Simulation summary

* Ca₃Ag₅Al₆ (No. 59): DFT-r2SCAN intraband plasma frequency 4.05 eV, v_F,rms 5.79 ×10⁵ m/s, λ × ρ_0 18.6 ×10⁻¹⁶ Ω m², ω_p,min 2.69 eV, maximum plasma energy ħω_p 5.14 eV, ρ × λ (best axis) 11.8 ×10⁻¹⁶ Ω m²
* Sr₂AlRhO₆ (No. 225): DFT-r2SCAN enthalpy of formation -2.42 eV/atom
* Sr₂LaInSe₄ (No. 10): DFT-HSE06 calculated bandgap energy 0.46 eV
* Ca₄As₂Te (No. 227): r2SCAN+rVV10 calcium electric field gradient (V_zz) -0.95 ×10²¹ V/m², asymmetry parameter η of the Ca EFG tensor 0.00, Ca quadrupolar coupling magnitude 0.933 MHz, maximum calcium nuclear quadrupole resonance (NQR) frequency 0.200 MHz, arsenic electric field gradient (V_zz) -3.78 ×10²¹ V/m², asymmetry parameter η of the As EFG tensor 0.00
* Cs₂KSn₂F₇ (No. 12): r2SCAN shifted to the HSE06 gap long-wavelength limit of the optical refractive index n_∞ 1.62, optical dielectric constant 2.63, index of refraction n for 589 nm light 1.66, Δn(λ → ∞) 0.037, 589 nm birefringence 0.051, reciprocal dispersive power 25
* ScTc₂O₈Cl (No. 164): DFT-r2SCAN occupation n_3p per Cl atom 5.5, centre of gravity of the occupied Cl 3p states with respect to the top of the valence band -0.75 eV
* C₁₂H₆F₄ (No. 2): r2SCAN+rVV10 C–H nearest-neighbor distance 1.09 Å, closest C–C contact distance 1.21 Å, C–F nearest-neighbor distance 1.33 Å
* Pb₂PdO₆ (No. 58): DFT-r2SCAN n-type DOS effective mass 0.38 m₀, effective density of states in the conduction band at 300 K 5.8e+18 cm^-3, splitting between the lowest and second-lowest conduction bands 1.58 eV, m_h* 3.1 m₀, hole density-of-states effective mass 6.0 m₀, 300 K effective density of valence-band states N_V 3.7e+20 cm^-3
* IrPt₃Sn₄ (No. 10): DFT-r2SCAN occupation n_5d per Ir atom 8.2, barycentre of the filled part of the Ir 5d band referenced to the Fermi energy -2.75 eV, occupation n_5d per Pt atom 9.0, barycentre of the filled part of the Pt 5d band referenced to the Fermi energy -3.78 eV, occupation n_5s per Sn atom 1.5, barycentre of the filled part of the Sn 5s band referenced to the Fermi energy -7.78 eV
* CaTiNi₂ (No. 123): DFT-r2SCAN average Bader volume of Ca 13.8 Å^3, average Bader volume of Ti 10.2 Å^3, average Bader volume of Ni 20.5 Å^3
* Mg₇Pd₂Ga₂ (No. 12): DFT-r2SCAN unscreened Drude plasma energy 5.31 eV, minimum principal-axis bare plasma energy ħω_p,min 4.80 eV, lowest-energy plasmon 12.53 eV, −ε_1/ε_2 at 633 nm 0.64, percentage of solar radiation absorbed by an opaque slab 28 %, visible light transmission (VLT) through a 10 nm film 18 %
* Ca₂Pt₃AgSn₄ (No. 115): DFT-r2SCAN density of states at the Fermi energy 0.40 per eV per atom